DFT results

| formula | space group | case | functional | remark | result |
|---|---|---|---|---|---|
| monoclinic ZrO2 | - | H_i, charge +1, no free-carrier scattering, 1e20 defects/cm³, averaged over directions | r²SCAN + T-matrix and Boltzmann transport | this method missed its lab check on dopants that give free carriers; the defect's scattering is probably a little low; the host's anharmonic force constants fit less well than usual | lattice thermal conductivity reduction at 300 K 3.7 %; increase in thermal resistivity at 300 K 3.6 m K/kW |
| β-SiC | - | Fe_C, neutral, Fe relaxed off the site, like an interstitial beside a vacancy, 1e20 defects/cm³ | HSE06 (partly with r²SCAN force constants) + T-matrix and Boltzmann transport | the same calculation in r2SCAN missed its lab check; may not be converged in the phonon mesh; from a small supercell, whose images affect the defect strongly | lattice thermal conductivity reduction at 300 K 66 %; increase in thermal resistivity at 300 K 3.5 m K/kW |
| c-Si | - | S_Si, charge +2, no free-carrier scattering, 1e20 defects/cm³ | PBEsol (partly with r²SCAN force constants) + T-matrix and Boltzmann transport | the same calculation in r2SCAN missed its lab check on dopants that give free carriers; from a small supercell, whose images affect the defect strongly | lattice thermal conductivity reduction at 300 K 19 %; increase in thermal resistivity at 300 K 1.8 m K/kW |
| wurtzite GaN | P63mc | Ag on Ga's site, charge -2, no free-carrier scattering, 1e20 defects/cm³, averaged over directions | HSE06 (partly with r²SCAN force constants) + T-matrix and Boltzmann transport | the same calculation in r2SCAN missed its lab check on dopants that give free carriers; the defect's scattering is probably a little low | lattice thermal conductivity reduction at 300 K 60 %; increase in thermal resistivity at 300 K 6.2 m K/kW |
| zinc-blende GaP | - | O_i, neutral, 1e20 defects/cm³ | PBEsol (partly with r²SCAN force constants) + T-matrix and Boltzmann transport | the same calculation in r2SCAN missed its lab check; rough, as an atom is too loosely held to be harmonic | lattice thermal conductivity reduction at 300 K 47 %; increase in thermal resistivity at 300 K 9.2 m K/kW |
| zinc-blende BAs | - | Fe_B, charge +1, no free-carrier scattering, 1e20 defects/cm³ | r²SCAN + T-matrix and Boltzmann transport | this method missed its lab check on dopants that give free carriers | lattice thermal conductivity reduction at 300 K 88 %; increase in thermal resistivity at 300 K 5.3 m K/kW |
| zinc-blende InP | - | Ta_In, neutral, 2 unpaired electrons, 1e20 defects/cm³ | HSE06 (partly with r²SCAN force constants) + T-matrix and Boltzmann transport | the same calculation in r2SCAN missed its lab check; leaves out scattering by the defect's spin or reorientation; from a small supercell, whose images affect the defect strongly | lattice thermal conductivity reduction at 300 K 37 %; increase in thermal resistivity at 300 K 8.3 m K/kW |
| C | Fd-3m | Re on C's site, charge -1, no free-carrier scattering, 1e20 defects/cm³ | PBEsol (partly with r²SCAN force constants) + T-matrix and Boltzmann transport | the same calculation in r2SCAN missed its lab check on dopants that give free carriers; from a small supercell, whose images affect the defect strongly | lattice thermal conductivity reduction at 300 K 81 %; increase in thermal resistivity at 300 K 1.8 m K/kW |
| rock-salt MgO | - | F_i, charge -1, no free-carrier scattering, 1e20 defects/cm³ | HSE06 (partly with r²SCAN force constants) + T-matrix and Boltzmann transport | the same calculation in r2SCAN missed its lab check on dopants that give free carriers; the defect's scattering is probably a little low; may not be converged in the phonon mesh | lattice thermal conductivity reduction at 300 K 35 %; increase in thermal resistivity at 300 K 9.7 m K/kW |
| zinc-blende GaAs | F-43m | H on As's site, charge -2, H relaxed off the site, like an interstitial beside a vacancy, no free-carrier scattering, 1e20 defects/cm³ | HSE06 (partly with r²SCAN force constants) + T-matrix and Boltzmann transport | the same calculation in r2SCAN missed its lab check on dopants that give free carriers; the defect's scattering is probably a little low; may not be converged in the phonon mesh; from a small supercell, whose images affect the defect strongly; rough, as an atom is too loosely held to be harmonic | lattice thermal conductivity reduction at 300 K 79 %; increase in thermal resistivity at 300 K 82 m K/kW |
| zinc-blende GeSi | F-43m | Mg on Si's site, ordered model, charge -2, no free-carrier scattering, 1e20 defects/cm³ | PBEsol (partly with r²SCAN force constants) + T-matrix and Boltzmann transport | the same calculation in r2SCAN missed its lab check on dopants that give free carriers; the change in the bonds probably reaches beyond the atoms calculated; the real, disordered material conducts heat much less well | lattice thermal conductivity reduction at 300 K 61 %; increase in thermal resistivity at 300 K 15 m K/kW |
| B3 AlP | - | H_P, neutral, H relaxed off the site, like an interstitial beside a vacancy, 1e20 defects/cm³ | HSE06 (partly with r²SCAN force constants) + T-matrix and Boltzmann transport | the same calculation in r2SCAN missed its lab check | lattice thermal conductivity reduction at 300 K 62 %; increase in thermal resistivity at 300 K 15 m K/kW |
| w-AlN | - | Ni_Al, neutral, 3 unpaired electrons, 1e20 defects/cm³, averaged over directions | PBEsol (partly with r²SCAN force constants) + T-matrix and Boltzmann transport | the same calculation in r2SCAN missed its lab check; leaves out scattering by the defect's spin or reorientation | lattice thermal conductivity reduction at 300 K 48 %; increase in thermal resistivity at 300 K 2.9 m K/kW |
| α-Ga2O3 | R-3c | C on Ga's site, charge +1, C relaxed off the site, no free-carrier scattering, 1e20 defects/cm³, averaged over directions | PBEsol (partly with r²SCAN force constants) + T-matrix and Boltzmann transport | the same calculation in r2SCAN missed its lab check on dopants that give free carriers; the defect's scattering is probably a little low | lattice thermal conductivity reduction at 300 K 20 %; increase in thermal resistivity at 300 K 16 m K/kW |
| zinc-blende BN | - | La_B, neutral, 1e20 defects/cm³ | HSE06 (partly with r²SCAN force constants) + T-matrix and Boltzmann transport | the same calculation in r2SCAN missed its lab check; from a small supercell, whose images affect the defect strongly | lattice thermal conductivity reduction at 300 K 71 %; increase in thermal resistivity at 300 K 2.7 m K/kW |
| bixbyite In2O3 | Ia-3 | Cl on O's site, charge +1, no free-carrier scattering, 1e20 defects/cm³ | PBEsol (partly with r²SCAN force constants) + T-matrix and Boltzmann transport | the same calculation in r2SCAN missed its lab check on dopants that give free carriers; the defect's scattering is probably a little low | lattice thermal conductivity reduction at 300 K 10 %; increase in thermal resistivity at 300 K 9.1 m K/kW |
| β-Si3N4 | - | Mn_Si, charge -2, 5 unpaired electrons, no free-carrier scattering, 1e20 defects/cm³, averaged over directions | r²SCAN + T-matrix and Boltzmann transport | this method missed its lab check on dopants that give free carriers; the defect's scattering is probably a little low; leaves out scattering by the defect's spin or reorientation; may not be converged in the phonon mesh; this method makes the pure crystal's conductivity far too high; a defect's relative effect may be much too large | lattice thermal conductivity reduction at 300 K 64 % |
| ZnInGaO4 | R3m | Se_O, ordered model, (1 Ga + 3 Zn)-coordinated O site, neutral, 1e20 defects/cm³, averaged over directions | r²SCAN + T-matrix and Boltzmann transport | this method missed its lab check; the real, disordered material conducts heat much less well; probably a little high, from the phonon mesh | lattice thermal conductivity reduction at 300 K 22 %; increase in thermal resistivity at 300 K 11 m K/kW |
| cubic AlAs | - | Ti_Al, charge +1, no free-carrier scattering, 1e20 defects/cm³ | PBEsol (partly with r²SCAN force constants) + T-matrix and Boltzmann transport | the same calculation in r2SCAN missed its lab check on dopants that give free carriers; the defect's scattering is probably a little low | lattice thermal conductivity reduction at 300 K 52 %; increase in thermal resistivity at 300 K 15 m K/kW |
| corundum (Al2O3) | - | Ca_Al, charge -1, no free-carrier scattering, 1e20 defects/cm³, averaged over directions | HSE06 (partly with r²SCAN force constants) + T-matrix and Boltzmann transport | the same calculation in r2SCAN missed its lab check on dopants that give free carriers; the defect's scattering is probably a little low | lattice thermal conductivity reduction at 300 K 19 %; increase in thermal resistivity at 300 K 6.2 m K/kW |
| w-InN | - | O_N, charge +1, no free-carrier scattering, 1e20 defects/cm³, averaged over directions | r²SCAN + T-matrix and Boltzmann transport | this method missed its lab check on dopants that give free carriers; the defect's scattering is probably a little low | lattice thermal conductivity reduction at 300 K 17 %; increase in thermal resistivity at 300 K 1.7 m K/kW |
| wurtzite ZnO | P63mc | P on O's site, neutral, 1 unpaired electron, 1e20 defects/cm³, averaged over directions | HSE06 (partly with r²SCAN force constants) + T-matrix and Boltzmann transport | the same calculation in r2SCAN missed its lab check; leaves out scattering by the defect's spin or reorientation; the change in the bonds probably reaches beyond the atoms calculated | lattice thermal conductivity reduction at 300 K 46 %; increase in thermal resistivity at 300 K 16 m K/kW |
| zinc-blende InAs | - | arsenic monovacancy (V_As), charge +3, no free-carrier scattering, 1e20 defects/cm³ | r²SCAN + T-matrix and Boltzmann transport | this method missed its lab check on dopants that give free carriers; the defect's scattering is probably a little low; the host's gap nearly or wholly closes in this functional; a lower structure may have been missed; this charge state may not be the stable one | lattice thermal conductivity reduction at 300 K 66 %; increase in thermal resistivity at 300 K 80 m K/kW |
| wurtzite BeO | - | As_O, charge -1, no free-carrier scattering, 1e20 defects/cm³, averaged over directions | HSE06 (partly with r²SCAN force constants) + T-matrix and Boltzmann transport | the same calculation in r2SCAN missed its lab check on dopants that give free carriers; the defect's scattering is probably a little low; the change in the bonds probably reaches beyond the atoms calculated | lattice thermal conductivity reduction at 300 K 63 %; increase in thermal resistivity at 300 K 4.5 m K/kW |